{"compound": "WTi2VO8", "space_group": "No. 65", "system": "(100) surface, film thickness 9.8 Å", "method": "optPBE-vdW", "remark": "not the ground state", "density of electronic states g(E) within roughly 0.2 eV on either side of the Fermi level [states/eV per atom]": 0.244, "spin polarization near the Fermi level [%]": 67.37, "maximum spin magnetic moment on a single atom [Bohr magnetons]": 2.163}
{"compound": "PdAgSn4", "space_group": "P4/mmm", "system": "(101) surface, 15.1 Å film", "method": "r²SCAN+SOC", "density of electronic states g(E) within roughly 0.2 eV on either side of the Fermi level [states/eV per atom]": 0.467}
{"compound": "CoSn4", "space_group": "No. 68", "system": "(110) surface, film thickness 8.2 Å", "method": "LDA", "density of electronic states g(E) within roughly 0.2 eV on either side of the Fermi level [states/eV per atom]": 0.643}
{"compound": "VPtGa", "space_group": "I4mm", "system": "(110) surface, 3.9 Å film", "method": "r2SCAN", "density of electronic states g(E) within roughly 0.2 eV on either side of the Fermi level [states/eV per atom]": 0.926}
{"compound": "β-LiSn", "space_group": "No. 141", "system": "(001) surface, film thickness 17.1 Å", "method": "optB88-vdW", "density of electronic states g(E) within roughly 0.2 eV on either side of the Fermi level [states/eV per atom]": 0.440}
{"compound": "CoPt2Cu", "space_group": "No. 160", "method": "r²SCAN+rVV10", "density of electronic states g(E) within roughly 0.2 eV on either side of the Fermi level [states/eV per atom]": 0.639, "⟨vF⟩ [10⁵ m/s]": 5.025, "spin polarization near the Fermi level [%]": -39.48, "maximum spin magnetic moment on a single atom [Bohr magnetons]": 2.143}
{"compound": "Fe2CuAl3", "space_group": "No. 123", "system": "(110) surface, film thickness 4.1 Å", "method": "HSE06", "density of electronic states g(E) within roughly 0.2 eV on either side of the Fermi level [states/eV per atom]": 0.266, "spin polarization near the Fermi level [%]": -45.49, "maximum spin magnetic moment on a single atom [Bohr magnetons]": 2.957}
{"compound": "Ni3Cu7", "space_group": "No. 12", "system": "(010) surface, film thickness 7.1 Å", "method": "r²SCAN+rVV10", "density of electronic states g(E) within roughly 0.2 eV on either side of the Fermi level [states/eV per atom]": 0.721}
{"compound": "TiAlNb2C4", "space_group": "C2/m", "method": "PBEsol", "density of electronic states g(E) within roughly 0.2 eV on either side of the Fermi level [states/eV per atom]": 0.211, "modulus of rigidity (Hill average) [GPa]": 183.9, "Young's modulus (Voigt–Reuss–Hill average) [GPa]": 450.7, "Voigt-Reuss-Hill Poisson ratio ν_VRH": 0.226, "longitudinal sound velocity vl (polycrystalline) [km/s]": 9.173, "vt (polycrystal) [km/s]": 5.461}
{"compound": "Y3Ru2In", "space_group": "No. 123", "system": "(110) surface, film thickness 9.7 Å", "method": "EV93", "density of electronic states g(E) within roughly 0.2 eV on either side of the Fermi level [states/eV per atom]": 0.802}
{"compound": "FeB4", "space_group": "Pnnm", "system": "(001) surface, 9.0 Å film", "method": "r2SCAN", "density of electronic states g(E) within roughly 0.2 eV on either side of the Fermi level [states/eV per atom]": 0.168, "spin polarization near the Fermi level [%]": -4.60, "maximum spin magnetic moment on a single atom [Bohr magnetons]": 1.220}
{"compound": "MgLa2Ga2", "system": "(100) thin film, ~8 Å thick, indexed on the ordered crystal's axes, outermost Ga replaced by Al", "method": "HSE06", "density of electronic states g(E) within roughly 0.2 eV on either side of the Fermi level [states/eV per atom]": 1.021}
{"compound": "Ir3Zn", "space_group": "No. 44", "system": "(100) surface, film thickness 6.8 Å", "method": "LDA", "density of electronic states g(E) within roughly 0.2 eV on either side of the Fermi level [states/eV per atom]": 1.120}
{"compound": "ThSb", "system": "(110) thin film, thickness ≈ 11 Å, Ce substituted for the outermost Th", "method": "r2SCAN", "density of electronic states g(E) within roughly 0.2 eV on either side of the Fermi level [states/eV per atom]": 0.747, "spin polarization near the Fermi level [%]": 53.56, "maximum spin magnetic moment on a single atom [Bohr magnetons]": 1.155}
{"compound": "Y4InSnC2", "space_group": "No. 187", "system": "(11-20) surface, film thickness 7.1 Å", "method": "HSE06", "remark": "doubtful", "density of electronic states g(E) within roughly 0.2 eV on either side of the Fermi level [states/eV per atom]": 0.488}
{"compound": "Pt2CuAl", "space_group": "No. 139", "system": "(100) surface, film thickness 4.0 Å", "method": "LDA", "density of electronic states g(E) within roughly 0.2 eV on either side of the Fermi level [states/eV per atom]": 0.405}
{"compound": "CeNi2Ge2", "space_group": "No. 139", "system": "(100) surface, film thickness 6.1 Å", "method": "PBEsol+SOC", "density of electronic states g(E) within roughly 0.2 eV on either side of the Fermi level [states/eV per atom]": 2.007, "maximum spin magnetic moment on a single atom [Bohr magnetons]": 0.698, "maximum absolute m_orb over all atomic sites [Bohr magnetons]": 0.733}
{"compound": "Fe4Ge", "system": "(110) thin film, thickness ≈ 9 Å", "method": "HSE06", "density of electronic states g(E) within roughly 0.2 eV on either side of the Fermi level [states/eV per atom]": 0.370, "spin polarization near the Fermi level [%]": -20.36, "maximum spin magnetic moment on a single atom [Bohr magnetons]": 3.146}
{"compound": "SrIrNiSb2", "space_group": "No. 129", "system": "(100) surface, film thickness 9.1 Å", "method": "HISS", "density of electronic states g(E) within roughly 0.2 eV on either side of the Fermi level [states/eV per atom]": 0.490}
{"compound": "Hg2NbF6", "space_group": "P-31m", "method": "PBEsol", "density of electronic states g(E) within roughly 0.2 eV on either side of the Fermi level [states/eV per atom]": 0.072}
{"compound": "Pd5Au2Sb", "space_group": "No. 139", "system": "(100) surface, film thickness 8.2 Å", "method": "HSE06", "remark": "doubtful", "density of electronic states g(E) within roughly 0.2 eV on either side of the Fermi level [states/eV per atom]": 0.344}
{"compound": "ScPtNiSn", "space_group": "No. 216", "system": "(110) surface, film thickness 6.8 Å", "method": "HSE06", "density of electronic states g(E) within roughly 0.2 eV on either side of the Fermi level [states/eV per atom]": 0.386}
{"compound": "Mg5Ga4Al4", "space_group": "No. 87", "system": "(110) surface, film thickness 7.7 Å", "method": "LDA", "remark": "doubtful", "density of electronic states g(E) within roughly 0.2 eV on either side of the Fermi level [states/eV per atom]": 0.362}
{"compound": "AlB2P2As", "system": "(100) thin film, ~9 Å thick, indexed on the ordered crystal's axes, outermost As replaced by Sb", "method": "r2SCAN", "density of electronic states g(E) within roughly 0.2 eV on either side of the Fermi level [states/eV per atom]": 0.133}
{"compound": "La4InGa2", "space_group": "R-3m", "method": "mBEEF", "density of electronic states g(E) within roughly 0.2 eV on either side of the Fermi level [states/eV per atom]": 1.021}
{"compound": "Pt6Cu5Sb", "system": "(001) film, about 12 Å thick (on the ordered crystal's own axes), with Ni for the outermost Cu", "method": "HSE06", "density of electronic states g(E) within roughly 0.2 eV on either side of the Fermi level [states/eV per atom]": 0.315, "spin polarization near the Fermi level [%]": 1.66, "maximum spin magnetic moment on a single atom [Bohr magnetons]": 1.462}
{"compound": "HfTiGe", "space_group": "No. 189", "method": "r2SCAN", "density of electronic states g(E) within roughly 0.2 eV on either side of the Fermi level [states/eV per atom]": 0.483}
{"compound": "NbV5W4", "space_group": "No. 123", "system": "(110) surface, film thickness 8.6 Å", "method": "MS-B86bl", "density of electronic states g(E) within roughly 0.2 eV on either side of the Fermi level [states/eV per atom]": 1.004}
{"compound": "Y5Ag", "space_group": "No. 123", "system": "(101) surface, film thickness 13.6 Å", "method": "PBEsol", "density of electronic states g(E) within roughly 0.2 eV on either side of the Fermi level [states/eV per atom]": 1.509}
{"compound": "UAl3", "space_group": "Pm-3m", "method": "MS-PBEl", "remark": "not the ground state", "density of electronic states g(E) within roughly 0.2 eV on either side of the Fermi level [states/eV per atom]": 1.301, "spin polarization near the Fermi level [%]": 57.35, "maximum spin magnetic moment on a single atom [Bohr magnetons]": 1.939}
{"compound": "GeSb2Se2Te2", "space_group": "No. 166", "system": "(10-11) surface, film thickness 3.5 Å", "method": "PBEsol", "remark": "doubtful", "density of electronic states g(E) within roughly 0.2 eV on either side of the Fermi level [states/eV per atom]": 0.450}
{"compound": "Ba2VO4", "space_group": "No. 139", "system": "(001) surface, film thickness 6.6 Å", "method": "LDA", "density of electronic states g(E) within roughly 0.2 eV on either side of the Fermi level [states/eV per atom]": 0.441, "spin polarization near the Fermi level [%]": 81.74, "maximum spin magnetic moment on a single atom [Bohr magnetons]": 0.617}